loss of adsorbed cyclo[CCH2CH2CHCHCH2CH2CH] from adsorbed Ir(cyclo[CCH2CH2CHCHCH2CH2CH])(EtCp), leaving adsorbed Ir(EtCp), on Ir(100); harmonic transition-state theory on r2SCAN+rVV10//rev-vdW-DF2 (remark: the same calculation in rev-vdW-DF2 missed its lab check on barriers; an adsorbate's ring lies on the surface, and has nearly left its metal; the saddle has no imaginary mode on a rigid slab; the barrier may be too low, as DFT didn't follow the whole path); log10(k_f/s⁻¹) at 200 °C: 2.4; log10(k_f/s⁻¹) at 300 °C: 4.2; log10(k_f/s⁻¹) at 400 °C: 5.5
reaction IrCl(CO)3* → IrCl(CO)2* + CO* on Si-terminated IrSi(011) (axes b < a < c) precovered with 19.1 Ir per nm², 1.57 nm² cell; harmonic transition-state theory on optB88-vdW//rev-vdW-DF2 (remark: the same calculation in rev-vdW-DF2 missed its lab check on clean surfaces' barriers; an adsorbed state may be short-lived; it may split as it lands; may be too fast, as any rise to the separated fragments isn't counted); log10(k_f/s⁻¹) at 200 °C: 12.0; log10(k_f/s⁻¹) at 300 °C: 12.1; log10(k_f/s⁻¹) at 400 °C: 12.2
the reaction Al(iPr-amd)Cl2* → AlCl2* + iPr-amd* on Al/Cu-terminated η2-CuAl(001) (axes b < c < a), iPr-amd: N,N'-diisopropylacetamidinate; harmonic transition-state theory on RPBE//rev-vdW-DF2 (remark: the reactant is unbound in this method, so this means little); log10(k_f/s⁻¹) at 200 °C: 9.3; log10(k_f/s⁻¹) at 300 °C: 9.8; log10(k_f/s⁻¹) at 400 °C: 10.2
reaction Al(N(CH3)2)2I* → Al(N(CH3)2)2* + I* on Al/Cu-terminated θ-CuAl2(101); harmonic transition-state theory on r2SCAN+rVV10//rev-vdW-DF2 (remark: the same calculation in rev-vdW-DF2 missed its lab check on barriers); log10(k_f/s⁻¹) at 200 °C: 6.9; log10(k_f/s⁻¹) at 300 °C: 8.0; log10(k_f/s⁻¹) at 400 °C: 8.8; log10 of the reverse rate constant in s⁻¹ at 300 °C, per site at unit coverages: 8.6; log₁₀ of the surface reaction probability per collision from the gas phase at 300 °C: 0.0
reaction CH3* → CH2* + H* on Al/Ir-terminated IrAl(110) with 7.8 CH3 per nm² preadsorbed, 1.02 nm² cell; harmonic transition-state theory on r2SCAN+rVV10//rev-vdW-DF2 (remark: the same calculation in rev-vdW-DF2 missed its lab check on clean surfaces' barriers); log10(k_f/s⁻¹) at 200 °C: 7.9; log10(k_f/s⁻¹) at 300 °C: 8.8; log10(k_f/s⁻¹) at 400 °C: 9.5; log10 of the reverse rate constant in s⁻¹ at 300 °C, per site at unit coverages: 2.9
the reaction Ru(cymene)(chd)* + O* → Ru(cymene)* + cyclo[CH(O)CH2CH2CHCHCH]* on Ru(10-11), chd: 1,3-cyclohexadiene, cymene: p-cymene; harmonic transition-state theory on r2SCAN+rVV10//rev-vdW-DF2 (remark: the same calculation in rev-vdW-DF2 missed its lab check on barriers; the path may rise further; a much lower path may exist; only an estimate, as no saddle converged); log10 of the forward rate coefficient in s⁻¹ per surface site at 200 °C, for unit coverages of the reactants: -8.2; log10 of the forward rate coefficient in s⁻¹ per surface site at 300 °C, for unit coverages of the reactants: -4.5; log10 of the forward rate coefficient in s⁻¹ per surface site at 400 °C, for unit coverages of the reactants: -1.8; log10 of the reverse rate constant in s⁻¹ at 300 °C, per site at unit coverages: -25.0
fluorine loss from adsorbed SiF4 (SiF4* → SiF3* + F*) on the Si/Ti-terminated C54-TiSi2(131) slab with bulk axes a < b < c; harmonic transition-state theory on rev-vdW-DF2 (remark: this method missed its lab check on barriers; DFT didn't follow the whole path); log10(k_f/s⁻¹) at 200 °C: 10.3; log10(k_f/s⁻¹) at 300 °C: 10.6; log10(k_f/s⁻¹) at 400 °C: 10.8; log10 of the reverse rate constant in s⁻¹ at 300 °C, per site at unit coverages: -1.8; log₁₀ of the surface reaction probability per collision from the gas phase at 300 °C: -0.6
reaction Sc(Me-amd)Cp2* → Sc(cyclo[CCHCHCHCH])(Me-amd)(Cp)* + H* on Al/Sc-terminated Al3Sc(111) precovered with 10.3 Sc per nm², 2.03 nm² cell, Me-amd: N,N'-dimethylacetamidinate; harmonic transition-state theory on optB88-vdW//rev-vdW-DF2 (remark: the same calculation in rev-vdW-DF2 missed its lab check on clean surfaces' barriers; the program warned about an electronic state; an adsorbate's ring lies on the surface, and has nearly left its metal; an adsorbed state may be short-lived; it may split as it lands; the barrier may be far too high, as the path may not begin at the reactant's lowest pose; the surface itself rearranges; the barrier may be far too high, as the top wasn't joined to the reactant; no saddle, as the path falls straight to the products; may be too fast, as any rise to the separated fragments isn't counted); log10(k_f/s⁻¹) at 200 °C: 9.5; log10(k_f/s⁻¹) at 300 °C: 9.9; log10(k_f/s⁻¹) at 400 °C: 10.2
surface step AlH(CH3)2* → AlH(CH3)* + CH3* on NiAl(110), aluminum/nickel-terminated, precovered by 1.2 iPr-dad per nm², 1.64 nm² cell, iPr-dad: 1,4-diisopropyl-1,4-diazabutadiene; harmonic transition-state theory on rev-vdW-DF2 (remark: this method missed its lab check on clean surfaces' barriers); log10(k_f/s⁻¹) at 200 °C: 6.2; log10(k_f/s⁻¹) at 300 °C: 7.2; log10(k_f/s⁻¹) at 400 °C: 7.9; log10 of the reverse rate constant in s⁻¹ at 300 °C, per site at unit coverages: 11.7; log10 of the unblocked reaction probability per gas-surface encounter at 300 °C (no blocking by the layer): 0.0
RuCl2(CO)3* + Al* → RuCl(CO)3* + AlCl* on the Al/Ru-terminated RuAl(110) surface; harmonic transition-state theory on optB88-vdW//rev-vdW-DF2 (remark: the same calculation in rev-vdW-DF2 missed its lab check on barriers); log10 of the forward rate coefficient in s⁻¹ per surface site at 200 °C, for unit coverages of the reactants: 9.0; log10 of the forward rate coefficient in s⁻¹ per surface site at 300 °C, for unit coverages of the reactants: 9.7; log10 of the forward rate coefficient in s⁻¹ per surface site at 400 °C, for unit coverages of the reactants: 10.2; log10 of the reverse rate constant in s⁻¹ at 300 °C, per site at unit coverages: 0.5
WCl6* → WCl5* + Cl* on Si-terminated tetragonal WSi2(112) with 6.4 Cl/nm² preadsorbed, 1.24 nm² cell; harmonic transition-state theory on RPBE//rev-vdW-DF2 (remark: the surface itself rearranges; it may split as it lands; a ligand has nearly left the adsorbed molecule; the layer has a lower arrangement that the search missed; the barrier may be too high, as the path starts above the reactants' lowest state; the layer rearranges into a higher form than its reference, and a lower one may exist; may include a further rebuilding of the surface; may be too fast, as any rise to the separated fragments isn't counted; the reactant is unbound in this method, so this means little); log10(k_f/s⁻¹) at 200 °C: 3.0; log10(k_f/s⁻¹) at 300 °C: 4.6; log10(k_f/s⁻¹) at 400 °C: 5.7
reaction Ru(acac)2(CO)2* → Ru(acac)(CO)2* + acac* on Ru/Si-terminated CsCl-type RuSi(110), acac: acetylacetonate; harmonic transition-state theory on optB88-vdW//rev-vdW-DF2 (remark: the same calculation in rev-vdW-DF2 missed its lab check on barriers; DFT didn't follow the whole path); log10(k_f/s⁻¹) at 200 °C: 5.1; log10(k_f/s⁻¹) at 300 °C: 6.7; log10(k_f/s⁻¹) at 400 °C: 7.8